Simulation summary

r2SCAN predicts that RhGeP [Pmn21] has a total magnetic moment per atom of 0.00 μB/atom.
r2SCAN gives ZnCuNi2 [P4/mmm] a bulk modulus B0 of 179 GPa.
r2SCAN predicts that the (110) surface of WAlGe [Fdd2] has a work function of 4.41 eV.
r²SCAN+rVV10 gives Sn6TiO8 [F-43m] a formation energy from the elements of -1.75 eV/atom.